compound; symmetry; case; method; remark; surface energy [J/m2]
AlSi2C2N(0001) slab; P3m1, No. 156; -; r²SCAN; may be polar; 3.79
Ta-Ni-Pd-Au compound TaNiPd4Au4; Cmmm, No. 65; (010) face, no spin; PBEsol; -; 1.03
Hf-Ta-Ni compound HfTa3Ni2; Fmm2, No. 42; (101) face, no spin; r²SCAN; -; 2.68
NbFeSn; P-62m; (10-11) surface; r²SCAN; -; 1.46
Lu-Ni-In compound LuNiIn2; Cmcm, No. 63; (112) face, no spin; r²SCAN; -; 1.16
Pb4PtIr3O14 (lead platinum iridium oxide); R-3m, No. 166; (20-25) face; r²SCAN; -; 1.18
NaLiSc2Te4 (sodium lithium scandium telluride); R-3m, No. 166; (01-18) face; r²SCAN+rVV10; -; 0.42
Ba3SrO4 (barium strontium oxide); Pm-3m, No. 221; (100) face; r²SCAN; -; 0.41